Computed values

Within r2SCAN+rVV10, sodium plutonium chloride (NaPu5Cl12) (C2/m) is found to have an E_form of -2.32 eV/atom.